{"formula": "O interstitial near the amorphous HfO2/amorphous Al2O3 interface", "case": "0.1 Å into the amorphous Al2O3 from interface 2, bonded to 1 Al + 2 Hf + 1 O at charge 0, bonded to 1 Al + 2 Hf at charge -2, Fermi level at the VBM of amorphous HfO2, against O2 molecules", "xc": "r2SCAN meta-GGA", "remark": "one site in one model; not converged with the cell's size; not checked against measurements", "formation energy (charge 0) [eV]": 0.70, "formation energy (charge -1) [eV]": 1.68}
{"formula": "atomic Si adsorbed on Ir(100)", "xc": "r2SCAN+rVV10//rev-vdW-DF2", "remark": "the same calculation in rev-vdW-DF2 missed its lab check", "formation energy (against SiH4(g) and H2(g)) [eV]": -2.67}
{"formula": "cyclic adsorbate cyclo[CCCHCH2CHCCHCH] on a Pt(111) slab", "xc": "optB88-vdW//rev-vdW-DF2", "remark": "the same calculation in rev-vdW-DF2 missed its lab check", "formation energy (against CH4(g) and H2(g)) [eV]": 8.69}
{"formula": "substitutional N on the O site in amorphous Ga-Zn-O (Ga:Zn = 5:1)", "case": "averaged over sites, Fermi level at E_C, chemical potentials from ½N2 and ½O2", "xc": "DD-PBE0", "remark": "a learned potential made the glass; not checked against measurements, and a related check on crystals missed", "formation energy (charge +1) [eV]": 6.85, "formation energy (charge -1) [eV]": 2.60}
{"formula": "interstitial H near the interface of Si3N4 on the polar faces of GaN", "case": "3.7 Å into the GaN from interface 1, the Ga face, (0001), of GaN against Si3N4, bonded to 1 N at charge +1, bonded to 2 Ga at charge -1, Fermi level at the VBM of GaN, against H2 molecules", "xc": "HISS", "remark": "one site in one model; its depth differs with its charge; not checked against measurements", "formation energy (charge -1) [eV]": 5.43}
{"formula": "CH3N* on Al-terminated Ni2Al3(10-11)", "xc": "r2SCAN+rVV10//rev-vdW-DF2", "remark": "the same calculation in rev-vdW-DF2 missed its lab check", "formation energy (against CH4(g), NH3(g) and H2(g)) [eV]": -0.22}
{"formula": "CH3C(CH2)NCCHN* on Co/Si-terminated CoSi2(110)", "xc": "r2SCAN+rVV10//rev-vdW-DF2", "remark": "the same calculation in rev-vdW-DF2 missed its lab check", "formation energy (against CH4(g), NH3(g) and H2(g)) [eV]": 6.00}
{"formula": "interstitial H near the interface of amorphous SiO2 on β-Ga2O3(-201)", "case": "5.2 Å into the β-Ga2O3 from interface 2, bonded to 1 O at charge +1, bonded to 2 Ga at charge -1, Fermi level at the VBM of β-Ga2O3, against H2 molecules", "xc": "HISS", "remark": "one site in one model; not checked against measurements", "formation energy (charge -1) [eV]": 5.86}
{"formula": "As substituting for Ga near the interface between Al2O3 and As-terminated GaAs(001)", "case": "2.5 Å into the GaAs from interface 2, the lower As-terminated (001) face of GaAs against Al2O3, at a site bonded to 4 As, Fermi level at the VBM of GaAs, against grey As and α-Ga", "xc": "HISS", "remark": "one site in one model; a hybrid's energy for a metal is a doubtful reference; not checked against measurements", "formation energy (charge +2) [eV]": 1.27, "formation energy (charge +1) [eV]": 1.55, "formation energy (charge 0) [eV]": 1.91}
{"formula": "CH2N adsorbed on the Al/Cu-terminated (001) surface of η2-CuAl, indexed with b < c < a", "xc": "optB88-vdW//rev-vdW-DF2", "remark": "the same calculation in rev-vdW-DF2 missed its lab check", "formation energy (against CH4(g), NH3(g) and H2(g)) [eV]": 0.82}
{"formula": "Zn_Al point defect close to the interface of amorphous Al2O3 on amorphous InGa3Zn2O8", "case": "4.8 Å into the amorphous Al2O3 from interface 2, at a site bonded to 5 O, Fermi level at the VBM of amorphous InGa3Zn2O8, against hcp Zn and fcc Al", "xc": "HISS", "remark": "one site in one model; a hybrid's energy for a metal is a doubtful reference; not checked against measurements", "formation energy (charge -1) [eV]": 7.56}
{"formula": "atomic H on Si-terminated PtSi(011) (b < a < c setting) with 17.7 Pt per nm² preadsorbed", "case": "supercell area of 1.58 nm²", "xc": "RPBE//rev-vdW-DF2", "remark": "the same calculation in rev-vdW-DF2 missed its lab check on clean surfaces", "formation energy (against H2(g)) [eV]": -0.32, "change in adsorption energy from the clean surface (positive if weaker) [eV]": 0.28}
{"formula": "O vacancy near the interface of orthorhombic Hf0.5Zr0.5O2(100) on amorphous Al2O3", "case": "5.9 Å into the orthorhombic Hf0.5Zr0.5O2 from interface 1, at a site bonded to 1 Hf + 2 Zr, Fermi level at the VBM of orthorhombic Hf0.5Zr0.5O2, against O2 molecules", "xc": "HSE06 hybrid DFT", "remark": "one site in one model; the defect moves or rebonds away from this site; not checked against measurements", "formation energy (charge +2) [eV]": -2.61}
{"formula": "SiH3SiH2SiH2 adsorbed on Si-terminated Mo3Si(110) precovered with 5.9 I per nm²", "case": "1.35 nm² cell", "xc": "RPBE//rev-vdW-DF2", "remark": "the same calculation in rev-vdW-DF2 missed its lab check on clean surfaces", "formation energy (against SiH4(g) and H2(g)) [eV]": 1.55}
{"formula": "interstitial H in amorphous In-Hf oxide (In:Hf = 5:1)", "case": "mean over sites, Fermi level at the conduction band minimum, against ½H2", "xc": "HISS", "remark": "a learned potential made the glass; not checked against measurements; some of its traps are shallow in r2SCAN, and may ionise in a larger cell", "formation energy (charge -1) [eV]": 0.37}
{"formula": "gallium vacancy near the interface of HfO2 with the (0001) surface of GaN", "case": "depth 3.5 Å in GaN, interface 1, Ga-polar (0001) surface of GaN facing HfO2, 4 N first neighbours, Fermi level at GaN VBM, relative to α-Ga", "xc": "HISS", "remark": "one site in one model; includes a wider rearrangement of the stack; a hybrid's energy for a metal is a doubtful reference; not checked against measurements", "formation energy (charge +1) [eV]": 5.73}